compound, symmetry, theory, electron effective mass [m0]
AgPbInF6, P4_2nm, r2SCAN meta-GGA, 1.10
Cu2MgSiSe4, Pmn21, r2SCAN meta-GGA, 0.19
SrCaCd2O4, Cmmm, r2SCAN meta-GGA, 0.20
LiCu(SO4)(OH), P2_1/m, r2SCAN meta-GGA, 18.00
CsI3 (caesium triiodide), Pnma, r2SCAN+rVV10, 3.00
AlZrBr7, Pc, r2SCAN+rVV10, 9.60
RbK2GeF8, P2/m, r2SCAN meta-GGA, 34.00
Rb2Pa2S5, Cmce, r2SCAN+rVV10, 7.60
Rb2FeO4 (rubidium ferrate(VI)), Pnma, r2SCAN+U, 6.40
NaSbO2F2, P2_1/c, r2SCAN meta-GGA, 0.61
K(H2SeO3)(HSeO3), P2_1/c, r2SCAN+rVV10, 2.80
Cs4PoO5, I4, r2SCAN meta-GGA, 0.95
K2ScPuS4, P2/m, r2SCAN+rVV10, 9.90
PbIrCl6, P-1, r2SCAN+rVV10, 15.00
CeCuOTe, P2_1/m, r2SCAN meta-GGA, 1.30
Cs4(HSeO4)(HSO4)3, P1, r2SCAN meta-GGA, 1.30